Simulation summary

orthorhombic CoO4P [No. 20]; r²SCAN+U; formation energy -1.89 eV per atom